formula, symmetry, functional, energy of formation [eV/atom]
ScNiIn₂, "Cmcm, #63", DFT-r2SCAN, -0.45
RhPt₃In, "Cmcm, #63", DFT-r2SCAN, -0.29
LiVO₂Cl₂, "P2₁, #4", DFT-r2SCAN, -2.08
Na2TlVCl6, P1, r2SCAN+U+rVV10, -1.64
C₁₃H₁₉N₃O₂, "P2₁, #4", r2SCAN+rVV10, -0.12
HfNbRu₂, "P4/mmm, #123", DFT-r2SCAN, -0.53
HoAgS2, P41212, DFT-r2SCAN, -1.56
Co₂VIn, "P4/mmm, #123", DFT-r2SCAN, -0.06
Co2TeO3, C2/c, r2SCAN+U, -0.89
K₄Ag₃Cl₁₀, "I4/mmm, #139", r2SCAN+rVV10, -1.43
Ag₆AuGe, "Amm2, #38", DFT-r2SCAN, 0.04
Na₅U₂Cl₁₂, "P1̄, #2", r2SCAN+U, -2.13